DFT results

compound & space group & case & functional & remark & energy of substitution [eV] \\
\hline
W3S4Te2 & Cm & Se substituting for Te (site 1 of 2), 1 in 6 & r²SCAN+D3(BJ) & - & -0.95 \\
Ag3NO3Se & R3c & Sb substituting for Ag, 1 in 12 & r²SCAN+rVV10 & - & 0.84 \\
Fe$_{2}$Si & P-3m1, #164 & Be$_{Si}$, substituted fraction x = 1/12 & r2SCAN & doubtful: it includes the strain energy of another functional's geometry & 1.03 \\
tetragonal TiPbO$_{3}$ & - & Ag$_{Ti}$, substituted fraction x = 1/8 & r2SCAN & - & 11.76 \\
ordered Hg$_{0.25}$Zn$_{0.75}$Se$_{0.25}$Te$_{0.75}$ & P3m1, #156 & Bi$_{Te}$ (next to 1 Hg and 3 Zn), substituted fraction x = 1/12 & LDA & doubtful: it includes the strain energy of another functional's geometry & 1.43 \\
In$_{4}$CuMg & I4/mcm, #140 & Cd$_{Mg}$, substituted fraction x = 1/4 & PBEsol & - & 0.27 \\
VW$_{3}$S$_{4}$Te$_{4}$ & P3m1, #156 & Se$_{Te}$ (site 2 of 4), substituted fraction x = 1/16 & PBEsol & doubtful: it includes the strain energy of another functional's geometry & -1.02 \\
ordered Cd$_{0.4}$Zn$_{0.6}$O & R-3m, #166 & Mn$_{Zn}$ (site 1 of 2), substituted fraction x = 1/12 & r2SCAN & - & -0.75 \\
V$_{2}$Co$_{2}$MgO$_{8}$ & C2/m, #12 & Sn$_{V}$, substituted fraction x = 1/4 & r²SCAN+rVV10 & doubtful: it includes the strain energy of another functional's geometry & 4.49 \\
ThPo$_{2}$Br$_{2}$ & C2/m, #12 & Se$_{Br}$, substituted fraction x = 1/12 & r2SCAN & - & 1.23 \\
Pt$_{3}$RhSc$_{3}$ & R-3, #148 & Fe$_{Rh}$ (14-fold site), substituted fraction x = 1/4 & HSE06 & - & 0.95 \\
Mo3GaSe3 & P63/m & Zn substituting for Ga, 1 in 4 & PBEsol & doubtful & 0.44 \\
ordered Sc$_{0.25}$In$_{0.5}$Ga$_{0.25}$N & Cm, #8 & Mg$_{Sc}$, substituted fraction x = 1/4 & r²SCAN+D3(BJ) & - & 3.33 \\
RhRuSrP$_{2}$ & I-4m2, #119 & K$_{Sr}$, substituted fraction x = 1/5 & r2SCAN & - & 1.18 \\
Ga$_{2}$AgLiS$_{4}$ & I-4, #82 & Au$_{Ag}$, substituted fraction x = 1/4 & SevenNet-l3i5+D3(BJ) (machine-learned potential) & - & 0.77 \\
Cs$_{3}$PoSe & P-6, #174 & S$_{Po}$ (site 2 of 2), substituted fraction x = 1/6 & r²SCAN+D3(BJ) & - & -0.20 \\
Sn$_{4}$Zn$_{3}$CuBa$_{2}$ & C222, #21 & Bi$_{Sn}$ (site 1 of 3), substituted fraction x = 1/12 & r2SCAN & - & 0.07 \\
ZrNi2Si2 & I4/mmm & Li substituting for Si, 1 in 10 & r²SCAN+rVV10 & - & 2.59 \\
ordered In$_{0.4}$Al$_{0.6}$P$_{0.2}$As$_{0.8}$ & R3m, #160 & Mg$_{In}$ (site 2 of 2), substituted fraction x = 1/8 & SevenNet-0 (machine-learned potential) & - & -0.77 \\
Rh$_{7}$Y & Fm-3m, #225 & Pd$_{Rh}$ (next to 12 Rh), substituted fraction x = 1/28 & PBEsol & - & 0.28 \\
Al6PAs5 & C222 & Te substituting for As (site 1 of 3), 1 in 10 & r²SCAN+rVV10 & - & 1.41 \\
Bi$_{2}$SnHg & Fm-3m, #225 & Ga$_{Sn}$, substituted fraction x = 1/8 & r2SCAN & doubtful & -0.30 \\
ZnScMg$_{2}$ & I4/mmm, #139 & La$_{Sc}$, substituted fraction x = 1/10 & HSE06 & - & 0.02 \\
Ni3Sn & P63/mmc & Li substituting for Sn, 1 in 6 & PET-OMat-S (machine-learned potential) & - & 0.99 \\
CuNi$_{9}$Nb$_{2}$ & P4/mmm, #123 & W$_{Nb}$, substituted fraction x = 1/8 & r2SCAN & - & 0.91 \\
Ta10Ga6N & P-31m & Ge substituting for Ga, 1 in 12 & PBEsol & - & -0.39 \\
Mg2SeTe & R3m & S substituting for Se, 1 in 16 & r2SCAN & - & -0.23 \\
ordered Cd$_{0.5}$Hg$_{0.5}$Te & Pm, #6 & Ga$_{Hg}$ (site 1 of 3), substituted fraction x = 1/6 & r²SCAN+SOC & doubtful: it includes the strain energy of another functional's geometry & 0.33 \\
ordered Mg$_{0.5}$Cd$_{0.5}$Se & Pmc2$_{1}$, #26 & In$_{Cd}$, substituted fraction x = 1/8 & r²SCAN+rVV10 & doubtful: it includes the strain energy of another functional's geometry & 1.20 \\
Re$_2$SSe$_3$ & #2 & P$_\text{Se}$ (site 2 of 3), on 1 of 18 sublattice sites & r²SCAN+D3(BJ)-ATM & - & 1.18 \\
Zn2STe & Cm & Bi substituting for Te (site 2 of 3), 1 in 9 & SG4 & doubtful: it includes the strain energy of another functional's geometry & 1.71 \\
SnGe$_{5}$Si$_{8}$ & Imm2, #44 & C$_{Ge}$ (site 3 of 5), substituted fraction x = 1/10 & TM & doubtful: it includes the strain energy of another functional's geometry & 1.57 \\